Calculated properties

As2 C2 Hf1 Ti3 (P3m1), (11-20) surface, 6.4 Å film
functional: DFT-r2SCAN
surface energy per unit area: 2.1 J/m²

V3Al (Cmmm), (010) surface, 4.2 Å film
functional: DFT-r2SCAN
work function: 4.8 eV

As1 Cd2 Cs4 Mg2 Sb3 (Fmm2)
functional: DFT-PBEsol
polycrystalline shear wave velocity: 1.562 km/s
elastic-constant Debye temperature TD: 159.0 K

Al7 Ti3 (C2/m), (110) surface, 3.7 Å film
functional: r2SCAN+rVV10
work function: 4.3 eV

In1 N1 Ti3 (R-3m), Bi on the Ti site, 1 in 21
functional: DFT-HSE06
substitutional energy: 3.7 eV

Ru4 Sc1 Zr5 (P4/mmm)
functional: PET-OMat-S (machine-learned potential)
elastic stiffness coefficient c44: 50.81 GPa
ν (Hill average): 0.297
speed of sound (longitudinal, polycrystalline): 4.908 km/s
polycrystalline shear wave velocity: 2.639 km/s
elastic-constant Debye temperature TD: 330.8 K

C1 N1 (Pnnm), Al on the N site, 1 in 16
functional: DFT-HSE06
calculated widest gap in the density of states around EF: 3.928 eV
calculated HOMO-LUMO energy gap ΔEHL: 3.928 eV

S1 Te1 W1 (F-43m), (001) surface, 15.2 Å film
functional: DFT-PBEsol
work function: 4.8 eV

Hg2 Si1 Te4 (I-4)
functional: DFT-HSE06
calculated widest gap in the density of states around EF: 1.357 eV
calculated HOMO-LUMO energy gap ΔEHL: 1.357 eV

Ga3 Pt1 Sr1 (I4mm), (100) surface, 10.9 Å film
functional: DFT-HSE06
work function: 3.8 eV

Ce1 Li3 Sb2 (P-3m1), (10-10) surface, 3.9 Å film
functional: DFT-PBEsol
surface energy per unit area: 1.0 J/m²

Mg7AgSi4 (P-1), close pair
functional: DFT-r2SCAN
d_min(Ag–Ag): 2.915 Å